First-principles data

According to LDA, ordered W0.5Mo0.5O3 (P4/mmm) (remark: doubtful) has a density of states within about 0.2 eV of the Fermi level of 0.101 states/eV per atom.
At the r²SCAN level, PtNiSi2 (P4mm) shows a density of states within about 0.2 eV of the Fermi level of 0.235 states/eV per atom and a mean Fermi velocity of 5.787 10⁵ m/s.